DFT results

With HSE06, we obtain for In_Bi in α-Bi2Se3 (remark: a further charge may be stable; this method missed its lab check) an only stable charge state of 0.00 e.
With LDA, we obtain for Sr,Nb-codoped polar orthorhombic ZrO2 (Pca2₁) with 3.12% Sr and 6.25% Nb on the cation sites (zero stress, single Zr29Nb2SrO64 SQS, single domain, axis 1 ∥ long axis, axis 3 ∥ P (fluorite reference)) (remark: not checked against measurements) an e33 piezoelectric coefficient of -1.80 C m⁻², an e31 piezoelectric coefficient of -1.37 C m⁻², an e32 piezoelectric coefficient of -1.73 C m⁻², an e15 piezoelectric coefficient of -0.17 C m⁻² and an e24 piezoelectric coefficient of 0.84 C m⁻².
Calculations on an ordered monolayer of the alcohol C4H10O (R-OH → RO* + H*, R = butyl, H* on a surface anion) on bare β-Ga2O3(010) (1.46 molecules per nm², 1 per cell) with r2SCAN+rVV10 on rev-vdW-DF2 geometries (remark: not checked against measurements; the uncoated surface has a lower, rebuilt form; includes a rearrangement of the surface) yield an energy change per molecule on reaction of the gas with the uncoated surface (negative if energy is released) of -2.90 eV.
Calculations on the gas-phase protolysis Ni(tmeda)Cl2 + CH3CH(CH3)OH → Ni(CH3CH(CH3)O)(tmeda)Cl + HCl (tmeda: tetramethylethylenediamine) with collision-limit rate theory on PBE0-D3(BJ)//ωB97X-D3(BJ) (remark: the same calculation in ωB97M-V missed its lab check on rates; no saddle was found, and the real rate may be far lower) yield a log10 k∞ at 100 °C (upper limit, k∞ in cm³ molecule⁻¹ s⁻¹) of -25.5, a log10 k∞ at 200 °C (upper limit, k∞ in cm³ molecule⁻¹ s⁻¹) of -22.6, a log10 k∞ at 300 °C (upper limit, k∞ in cm³ molecule⁻¹ s⁻¹) of -20.7 and a log10 k∞ at 400 °C (upper limit, k∞ in cm³ molecule⁻¹ s⁻¹) of -19.3.
With RPBE//r2SCAN+rVV10, we obtain for the etch step (*O)2SiF2 + HCl(g) → (*O)SiClF2 + *OH (HCl breaking the Si-O back bond; once the site has reacted with 1 HF) on α-quartz SiO2(10-10) with 7.6 vicinal silanols per nm² (1.31 nm² surface cell) (remark: r2SCAN+rVV10 missed its lab check on barriers) an activation energy from the adsorbed state of 1.72 eV, a transition-state energy minus the sum of the isolated reactant energies of 1.59 eV and a backward barrier of 0.96 eV.
Calculations on scission of surface-bound Rh(CH2CHCH2)(CO)2 into surface-bound Rh(CO)2 and CH2CHCH2 on Rh(211) predosed with H to 11.2 atoms/nm² (surface cell area 1.07 nm²) with harmonic transition-state theory on r2SCAN+rVV10//rev-vdW-DF2 (remark: the same calculation in rev-vdW-DF2 missed its lab check on clean surfaces' barriers; the slab's lower magnetic state isn't used; may be too fast, as any rise to the separated fragments isn't counted) yield a log10 of the forward rate constant in s⁻¹ at 200 °C of 7.7, a log10 of the forward rate constant in s⁻¹ at 300 °C of 8.7, a log10 of the forward rate constant in s⁻¹ at 400 °C of 9.4 and a log10(reaction probability per collision from the gas) at 300 °C, site blocking by the layer ignored of 0.0.
With r2SCAN+rVV10//rev-vdW-DF2, we obtain for the reaction AlCl3* → AlCl2* + Cl* on Al-terminated θ-CuAl2(001) precovered with 6.8 I per nm² (1.46 nm² cell) (remark: the same calculation in rev-vdW-DF2 missed its lab check on clean surfaces' barriers; the surface itself rearranges; the saddle has no imaginary mode on a rigid slab; the layer rearranges into a higher form than its reference, and a lower one may exist) an activation energy from the adsorbed reactant of 1.18 eV.
Calculations on the second transition state in the aqueous cleavage of the Al-P bond of Al(OH)2(H2O)-PH2 (a cluster model of AlP) by HF (3 further explicit waters, etchant at 1 mol/L, a path on which the metal first binds the new group; at this point: H transfer) with B3LYP-D4/C-PCM yield an internuclear distance of the scissile Al–P bond to the leaving group of 2.390 Å and a magnitude of the imaginary frequency ν‡ of 1175 1/cm.
Calculations on v_O in wurtzite BeO (μ_tot(q = +1) = 1 μB, μ_tot(q = 0) = 0 μB) with r²SCAN (remark: such values missed their lab check) yield a lattice relaxation energy in charge state +1, starting from the relaxed structure of charge state 0 of 1.83 eV, a SHR in charge state +1, from the geometry of charge state 0 of 22, an effective phonon energy at charge +1, +1/0 configuration coordinate of 74 meV, a lattice relaxation energy in charge state 0, starting from the relaxed structure of charge state +1 of 1.79 eV, a SHR in charge state 0, from the geometry of charge state +1 of 20 and an effective phonon energy at charge 0, +1/0 configuration coordinate of 81 meV.
With one-shot HSE06 on r2SCAN+rVV10 orbitals and geometries, we obtain for a free-standing (111) film of 5 cation layers cut from monoclinic (P21/c) ZrO2 (with 3 HCl taken up on each face per 49 Å² cell) (remark: not checked against measurements; sensitive to the arrangement of H) a change in ionization potential relative to the bare film (from the bulk VBM, averaged over both surfaces) of 1.86 eV.
Calculations on F_i in In1 P1 (charge state -1) with HSE06 (partly with r2SCAN force constants) + T-matrix (remark: not checked against measurements; the defect's scattering is probably a little low; a charged defect's resonance can depend on the cell's size) yield a lowest phonon scattering resonance frequency (sharp or broad) from phase-shift analysis of 3.2 THz.
Calculations on acetic acid adsorbed on clean Au(111) (non-dissociative adsorption, θ = 0.86 nm⁻²) with r2SCAN+rVV10 (remark: the real surface's reconstruction is left out) yield a surface preparation energy (distortion to the adsorption geometry) of 0.01 eV, an E(adsorbate in adsorbed geometry) − E(relaxed free adsorbate) of 0.03 eV, an adsorbate-slab interaction energy, excluding deformation energies of -0.56 eV and a ΔEc,nl on adsorption (nonlocal dispersion term) of -0.25 eV.
With LAK on r2SCAN geometries, we obtain for an In atom (bonded to 5 O; to 6 O without the defect; 2.55 Å from the defect) at an O vacancy (charge +2; the missing O was bonded to 1 In and 3 Zn; nearest metals Zn at 2.1 Å, Zn at 2.1 Å, In at 2.5 Å, Zn at 2.8 Å and In at 3.3 Å) in amorphous ternary oxide containing indium and zinc in a mole ratio of 1 to 3 (remark: such values missed their lab check, which had only other elements; a learned potential made the glass) a QCC C_Q for In-115 of -268 MHz.
Calculations on Mo_Al in alpha-Al2O3 (R-3c, #167) (charge +2, spin 1/2, about C1 symmetry, nucleus: Al with 6 O at 1.83 to 2.00 Å, 3.58 Å from the atom with the most spin) with PBEsol on HSE06 geometries yield a ²⁷Al quadrupolar coupling constant of 3.04 MHz and a site spin magnetisation (Voronoi-cell integration) of 0.007 electrons.
Calculations on a Ga dangling bond (two As and one O neighbours) near the interface of Al2O3 on Ga-terminated GaAs(001) (0.8 Å into the GaAs from interface 1, the upper cation-terminated (001) face of GaAs against Al2O3, total charge 0, reaction: among the atoms of Ga• + HF, a step that breaks As-Ga, Al-O and F-H and forms Al-F) with HISS (remark: one path at one site in one model; a more direct path may be much lower; an end point may not be fully relaxed; not checked against measurements) yield a forward energy barrier of 0.05 eV and a backward barrier of 1.15 eV.
Calculations on an O atom (bonded to 1 In and 2 Ga; 3.83 Å from the defect) at an O vacancy (charge 0; the missing O was bonded to 1 In and 2 Ga; nearest metals Ga at 1.6 Å, In at 1.7 Å, Ga at 1.9 Å, Ga at 3.0 Å and Ga at 3.4 Å) in amorphous In-Ga oxide (In:Ga = 1:2) with LAK on r2SCAN geometries (remark: such values missed their lab check; a learned potential made the glass) yield a ¹⁷O C_Q of 4.88 MHz.